Mo2Si3C5 [Imm2], (010) surface, 22.9 Å film
functional: r²SCAN
specific surface energy: 1.61 J/m²

VCo₃ [Pm-3m, No. 221]
functional: MS-PBEl
electronic density of states near the Fermi level (within about 0.4 eV): 0.683 states/eV per atom

Pt₃Al [I4/mcm, No. 140], lead dopant on an aluminum site (Pb_Al), 1 in 8
functional: optB88-vdW
electronic density of states near the Fermi level (within about 0.4 eV): 0.524 states/eV per atom

MnNi₂Ga₃ [P4/mmm, No. 123]
functional: N12
remark: doubtful: it includes the strain energy of another functional's geometry
E_f: -0.44 eV/atom

IrB [Cmcm], Cu substituting for Ir, 1 in 16
functional: PET-OMat-S (machine-learned potential)
substitution energy E_sub: 1.92 eV

ordered In₀.₅Ga₀.₅S₀.₂₅Se₀.₇₅ [Pm, No. 6]
functional: LDA
electron effective mass m*: 0.12 m0

H₆AsNO₄ [I-42d, No. 122], sulfur dopant on a nitrogen site (S_N), 1 in 4
functional: GGA-PBEsol
M_tot per cell: 1 μB

In2TeSe [P2/m]
functional: vdW-DF2
V/N: 37.9 Å³/atom

ordered HfS₁.₅Se₀.₅ [Pm, No. 6], two-dimensional crystal, 3 layers
functional: optB88-vdW
hole eff. mass (directional harmonic avg.): 0.234 m0

Sc₃C₂Sb [P6₃/mmc, No. 194], neutral scandium vacancy (V_Sc) (6-fold site), 36-atom cell
functional: r²SCAN
remark: doubtful: the average over energy may be far from the value at the Fermi level itself, and can even change the other way
electronic density of states near the Fermi level (within about 0.4 eV): 0.597 states/eV per atom

SrAuZn₃ [I4mm, No. 107], (100) facet, 8.5 Å film
functional: r²SCAN
specific surface energy: 0.88 J/m²

La₂Fe₂Al₂C [C2/m, No. 12]
functional: r²SCAN+rVV10+SOC
electronic density of states near the Fermi level (within about 0.4 eV): 0.708 states/eV per atom

Cu₅Ge [C2/m, No. 12], neutral copper on the germanium site (Cu_Ge), 36-atom cell
functional: BEEF-vdW
electronic density of states near the Fermi level (within about 0.4 eV): 0.304 states/eV per atom

BaIr₂BP [I4mm, No. 107], neutral phosphorus vacancy (V_P), 25-atom cell, from the pure elements
functional: r²SCAN+SOC
remark: doubtful: it includes the strain energy of another functional's geometry
ΔE_f: 2.87 eV

Sc4Sb3Se [Cmmm], neutral Sc interstitial, 32-atom cell, from the pure elements
functional: r²SCAN
ΔE_f: 2.86 eV

chalcopyrite-type CuPN₂
functional: rev-vdW-DF2
calculated widest band gap in the vicinity of the Fermi level: 1.885 eV
calculated electronic gap between occupied and empty levels: 1.885 eV

InCdGaF₆ [P312, No. 149], oxygen dopant on a fluorine site (O_F), 1 in 18
functional: r²SCAN
cell length a: 5.570 Å
lattice constant c: 5.402 Å
mean distance between the dopant and the closest atom: 1.878 Å
ΔV/V (per-atom volumes): -4.921 %

Mo4BSi [P4/mcc], (101) surface, 9.2 Å film
functional: PET-OMat-S (machine-learned potential)
specific surface energy: 2.55 J/m²

Nb₅Mo₄Al [P4/mmm, No. 123], neutral hydrogen in an interstitial position (Hᵢ), 40-atom cell
functional: GGA-PBEsol
electronic density of states near the Fermi level (within about 0.4 eV): 0.647 states/eV per atom

Ti₂N [P-31m, No. 162], (11-20) facet, 10.2 Å film
functional: r²SCAN+D3(BJ)
electronic density of states near the Fermi level (within about 0.2 eV): 0.949 states/eV per atom

Bi₂InS₄I [C2/m, No. 12], chlorine dopant on a sulfur site (Cl_S) (next to 1 Bi and 2 In), 1 in 24
functional: r²SCAN
substitution energy E_sub: 0.14 eV

BaMg2P2 [I4/mmm], neutral Mg vacancy, 45-atom cell, from the pure elements
functional: PET-OMAD-S (machine-learned potential)
ΔE_f: 2.53 eV

Y2Cu4SnGe3 [C222], Pt substituting for Cu (site 3 of 3), 1 in 12
functional: N12
remark: doubtful: it includes the strain energy of another functional's geometry
substitution energy E_sub: -0.90 eV

ordered In₀.₅Ga₀.₅S₀.₅Se₀.₅ [Pmn2₁, No. 31], neutral gallium vacancy (V_Ga), 32-atom cell
functional: GGA-PBEsol
average nearest-neighbor outward relaxation at the defect site: -0.002 Å
maximum host-atom displacement: 0.400 Å